Computed values

crystal & space group & case & method & result \\
\hline
MAX-phase V2GaC & - & substitutional Si impurity at the Ga site, 1 in 8 & HSE06 & energy of substitution -0.05 eV \\
Fe3Pt & #139 & - & MEAM (force field) & bulk modulus B 202 GPa \\
SrMg5 & P6/mmm & Ca substituting for Sr, 1 in 12 & HISS & N(E) within ~0.4 eV of EF 0.475 states/eV per atom \\
MAX-phase Zr2InN & - & substitutional W impurity at the Zr site, 1 in 16 & HSE06 & N(E) within ~0.4 eV of EF 0.330 states/eV per atom \\